Task: estimate the ωB97X-D3(BJ) result for the reactant-side complex (gas-phase silylation, CoCl2 + SiH4 → Co(SiH3)Cl + HCl) (quartet).
Answer: separation of the hydrogen and chlorine atoms between which the reaction forms a bond 3.12 Å and Mayer bond order (MBO) of the H–Cl bond created during the reaction 0.00

Task: estimate the HSE06 result for the H_i-H_i complex in monoclinic HfO2 (net spin 1 μB at charge +1 and 0 μB at charge 0, in a metastable form at charge 0) (remark: one charge is never the lowest (negative U); a lower electronic state was found; such values missed their lab check).
Answer: ΔE_rel at q = +1, initial geometry q = 0 0.75 eV, SHR in charge state +1, from the geometry of charge state 0 21, ħΩ (charge +1, +1/0 configuration coordinate) 27 meV, ΔE_rel at q = 0, initial geometry q = +1 0.51 eV, SHR in charge state 0, from the geometry of charge state +1 12 and ħΩ (charge 0, +1/0 configuration coordinate) 26 meV

Q: What does ωB97M-V//ωB97X-D3(BJ) give for the gas-phase dissociation AlMeBr2⁺ → AlBr2 + CH3⁺ (remark: not checked against measurements)?
A: The dissociation energy (T = 0 K) is 3.31 eV.

Task: estimate the LDA result for tetragonal (P42/nmc) HfO2 with Y on 12.5% of the cation sites, Ce on 6.25% of the cation sites and compensating vacancies on 3.12% of the O sites (stress-free, one quasi-random Hf26Y4Ce2O62 cell) (remark: the same calculation in r2SCAN+rVV10 missed its lab check; the tetragonal cell is distorted, and is tetragonal only on average; linear only in small fields; functionals disagree widely).
Answer: mean static relative permittivity at constant strain 32.2, lowest principal static dielectric constant at constant strain 23.1, second-largest principal static permittivity at constant strain 33.6 and highest principal static relative permittivity at constant strain 39.9

Task: estimate the CCSD(T)//PBE0-D3(BJ) result for the gas-phase reaction ZrCl3(NMe2) → ZrCl2(NMe2) + Cl (remark: not checked against measurements).
Answer: BDE at 298 K 481.4 kJ mol⁻¹

Task: estimate the DD-r2SCAN result for a Va_Si center in HfO4Si (I41/amd) (net spin 1 μB at charge -1 and 2 μB at charge -2, in a metastable form at charge -1) (remark: may be a broken-symmetry spin state; one charge is never the lowest (negative U); the spin is unsure; such values missed their lab check).
Answer: emission linewidth at 0 K for electron capture by the -1 charge state 0.54 eV and emission bandwidth at 0 K for hole capture by a center of charge -2 0.53 eV

Task: estimate the PBE0-D3(BJ)/SMD//B3LYP-D4 result for the aqueous cleavage of the Si-N bond of SiF3-NHSiH3 (a cluster model of silicon nitride) by acetic acid (3 further explicit waters, etchant at 1 mol/L, associative path) (remark: this method missed its lab check; in ωB97M-V/SMD it lies below a neighboring minimum, so is no barrier from that side).
Answer: ΔG of TS2 vs. separated reactants (H transfer, 25 °C) 11.3 kJ mol⁻¹ and free energy of the H-transfer transition state TS3 relative to the isolated reactants at 25 °C 12.2 kJ mol⁻¹

Task: estimate the HSE06 on r2SCAN geometries result for an In atom (bonded to 5 O; to 6 O without the defect; 2.59 Å from the defect) at an O vacancy (charge 0; the missing O was bonded to 3 In and 1 Ga; nearest metals Ga at 1.4 Å, In at 1.9 Å, In at 2.2 Å, In at 2.6 Å and Ga at 3.4 Å) in InGaZnO4 with an amorphous structure (remark: such values missed their lab check, which had only other elements; a learned potential made the glass).
Answer: ¹¹⁵In quadrupolar coupling constant C_Q -153 MHz

Q: What does r2SCAN+rVV10 give for the reaction Si-CH3 + H2 → Si-H + CH4 of one molecule with one Si-CH3 bond in organosilicate glass (SiCOH) with one methyl group to each Si (modelled as Si22C22O33H66) (at one 1.84 Å bond picked as typical, with the attacked Si bonded to 3 O and 1 C, and the leaving C to 3 H and 1 Si at angles of 110°, 111° and 113° to the bond) (remark: this method missed its lab check on reaction energies; the glass is a bond-switching model)?
A: The reaction energy (relative to the gas-phase molecule and pristine glass, by-product in the gas phase, negative if exothermic) is 0.00 eV.

Task: estimate the r2SCAN molecular dynamics result for one impact of a neutral 6.8 eV Xe atom on clean Pt(111) (incident at 45° from the normal, on a line that passes 1.61 Å from Pt at the top and 0.84 Å from Pt at the top, slab at 0 K, depths below the host's highest atom, negative above it) (remark: one trajectory, not a mean).
Answer: kinetic energy (KE) of the substrate atoms at a simulation time of 1.3 fs 0.00 eV, kinetic energy (KE) of the substrate atoms at a simulation time of 24 fs 0.00 eV, kinetic energy (KE) of the substrate atoms at a simulation time of 44.4 fs 0.00 eV, kinetic energy (KE) of the substrate atoms at a simulation time of 64.9 fs 0.00 eV, kinetic energy (KE) of the substrate atoms at a simulation time of 85.6 fs 0.01 eV and kinetic energy (KE) of the substrate atoms at a simulation time of 108.6 fs 0.52 eV

Task: estimate the RPBE//r2SCAN+rVV10 result for the ligand transfer F* + SiCl4 → Cl* + SiFCl3, which hands Cl to a top Hf atom (originally bonded to 6 F) on amorphous HfOF2 model (1.39 nm² cell) (remark: r2SCAN+rVV10 missed its lab check on barriers; a higher saddle may lie on the way; one site of one small amorphous model).
Answer: reaction barrier with respect to the adsorbed reactant 0.75 eV, ETS − E_separated reactants 1.45 eV, transition-state energy relative to the adsorbed products 1.32 eV and overall barrier including desorption (largest rise from any state to a later one) 1.45 eV

Q: What does LDA give for wurtzite AlN with Zn on 25% of the cation sites and Ta on 12.5% of the cation sites (stress-free, one quasi-random Al30Zn12Ta6N48 cell) (remark: the same calculation in r2SCAN+rVV10 missed its lab check)?
A: The εxx^∞ (x ⊥ c) is 5.63 and the electronic dielectric constant along [0001] is 6.15.

Q: What does r2SCAN+rVV10 give for hydroxylated bixbyite In2O3(111), with 3.4 bridging OH per nm², after replacing 3.4 OH per nm² by Cl (1.78 nm² cell)?
A: The broken back-bond count per simulation cell is 0.0.

Task: estimate the PBEsol on r2SCAN+rVV10 geometries result for a freestanding (0001)-oriented α-Ga2O3 (corundum structure, R-3c) film 6 cation layers thick (indexed on a 5.0 × 5.0 × 13.4 Å cell, with 1 H2O taken up on each face per 22 Å² cell) (remark: not checked against measurements).
Answer: energy relative to the bulk β (C2/m) phase and free H2O at 0 K 94.8 meV per cation and energy of the crystal that it was cut from relative to the bulk β (C2/m) phase 24.7 meV per cation

Q: What does r²SCAN give for Pca2₁ ZrO2 with 6.25% Ce on the cation sites ((001) film at 0% biaxial strain, one quasi-random Zr30Ce2O64 cell) (remark: not checked against measurements)?
A: The cell parameter a is 5.305 Å, the cell length b is 5.098 Å and the c lattice parameter is 5.125 Å.

Task: estimate the harmonic transition-state theory on optB88-vdW//rev-vdW-DF2 result for Al(CH3)2Cl* dissociation to Al(CH3)2* + Cl* on the IrAl(110) surface exposing both Al and Ir (remark: the same calculation in rev-vdW-DF2 missed its lab check on barriers).
Answer: log10 k_fwd (s⁻¹) at 200 °C 7.5, log10 k_fwd (s⁻¹) at 300 °C 8.5, log10 k_fwd (s⁻¹) at 400 °C 9.3, base-10 logarithm of the per-site reverse rate constant in s⁻¹ at 300 °C and unit coverages 10.8 and common logarithm of the reaction probability per molecule striking the surface from the gas at 300 °C 0.0

Task: estimate the PBEsol result for tetragonal (P42/nmc) HfO2 with La on 12.5% of the cation sites and compensating vacancies on 3.12% of the O sites (stress-free, one quasi-random Hf28La4O62 cell) (remark: not checked against measurements; the tetragonal cell is distorted, and is tetragonal only on average; nearer to cubic than to tetragonal).
Answer: orientationally averaged ε∞ 5.09

Q: What does r2SCAN+rVV10 give for single Rh atom on suspended single-layer GaSe with one V_Se in the top face (at its deepest site)?
A: The z coordinate relative to the sheet's mid-plane is 0.15 Å, the Bader charge of Rh is -0.77 e, the site-projected moment of Rh (Hirshfeld scheme) is 0.32 μB, the net magnetic moment (spin) is 1 μB, the minimum Rh–Ga distance is 2.39 Å and the minimum Rh–Se distance is 2.66 Å.

Task: estimate the transition-state theory on r2SCAN-D4//PBE0-D3(BJ) result for the gas-phase reaction Ti(NHtBu)(NMe2)3 → Ti(NH2)(NMe2)3 + Me2C=CH2 (remark: not checked against measurements).
Answer: base-10 logarithm of the high-pressure limiting rate constant (in s⁻¹) at 200 °C -16.8, base-10 logarithm of the high-pressure limiting rate constant (in s⁻¹) at 300 °C -11.6 and base-10 logarithm of the high-pressure limiting rate constant (in s⁻¹) at 400 °C -7.9

Task: estimate the scalar-relativistic Hartree-Fock result for an isolated P⁰–Lu⁰ atom pair (lowest electronic state found, head-on collision, by centre-of-mass energy) (remark: not checked against measurements).
Answer: r_min(E = 1 eV) 1.965 Å, r_min(E = 3 eV) 1.843 Å, r_min(E = 10 eV) 1.610 Å, r_min(E = 30 eV) 1.337 Å, r_min(E = 100 eV) 1.050 Å and r_min(E = 300 eV) 0.801 Å

Q: What does HISS give for oxygen vacancy in amorphous indium–zinc oxide (In:Zn atomic ratio 2:1) (168-atom sample no. 6) (remark: a learned potential made the glass; not checked against measurements)?
A: The EC − ε(+2/0) with each charge state at its lowest-energy site is -0.13 eV.

Q: What does LAK on r2SCAN geometries give for an In atom (bonded to 5 O; 3.21 Å from the defect) at interstitial H (charge -1; as a hydroxyl; nearest metals Zn at 2.3 Å, Zn at 2.3 Å, Zn at 2.6 Å, Zn at 2.7 Å and Zn at 2.9 Å) in non-crystalline In-Zn oxide of metal composition In:Zn = 1:5 (remark: such values missed their lab check, which had only other elements; a learned potential made the glass; it may ionize in a larger cell; metals trap two of the electrons, and in HSE06 such forms are almost never as stable as charge +1; the sign means little, as η is near 1)?
A: The ¹¹⁵In quadrupolar coupling constant C_Q is -125 MHz.

Q: What does ωB97X-D3(BJ) give for gaseous SiMe2Cl2 (name: dichlorodimethylsilane)?
A: The zero point energy (ZPE) is 2.127 eV.

Task: estimate the r2SCAN+rVV10 result for (3-aminopropyl)triethoxysilane adsorbed on W(110), with half a layer of O in threefold hollows (2×1) (coverage 0.59 per nm², intact).
Answer: q_ads (Bader, net) 0.14 e and adsorbate-induced work function change -0.83 eV